## Sc3CoCu2 [P4/mmm]
MACE-MPA-0 (machine-learned potential) results
volume per atom: 17 Å^3/atom

## Pt3Cu4 [R3m], +2% biaxial strain in the (0001) plane, other dimensions held
DFT-r2SCAN results
N(E) within ~0.2 eV of E_F: 0.494 states/eV per atom
average in-plane stress (σ_xx + σ_yy)/2 (tensile > 0): 8.780 GPa

## TaAs2BiO10 [Fmm2], at 8 GPa
DFT-r2SCAN results
volume per atom: 11 Å^3/atom

## HfZr2Pd4As4 [Pm]
DFT (LDA) results
E_form: -0.9 eV/atom

## C2H3AuClN [P21/m], at 0.5 GPa
optB86b-vdW results
hole effective mass (harmonic mean over directions): 2.696 mₑ

## Sc4As3N [Pm-3m]
DFT-PBEsol results
volume per atom: 18 Å^3/atom

## BaSn2O3 [C2/c], at 1 GPa
DFT-r2SCAN results
volume per atom: 20 Å^3/atom

## CsPdBr3 [P63/mmc]
MACE-MPA-0 (machine-learned potential) results
lowest optical-branch frequency at the BZ center (negative for an imaginary mode): 24.95 cm-1

## cubic pyrochlore Ca2Ta2O7, +1.6% uniaxial strain along [111]
DFT-r2SCAN results
hole effective mass (harmonic mean over directions): 1.738 mₑ
E_strain: 2.734 meV/atom
stress along the uniaxial loading direction (positive for tension): 4.508 GPa

## ordered Mg0.2Cd0.4Zn0.4O [I-4m2]
DFT-PBEsol results
E_form: -1.5 eV/atom

## C26H12Br4GaS14 [P21/m]
DFT (LDA) results
N(E) within ~0.4 eV of E_F: 0.057 states/eV per atom

## Sr2PdPtAu2Al4 [Amm2]
PET-OMat-S (machine-learned potential) results
volume per atom: 21 Å^3/atom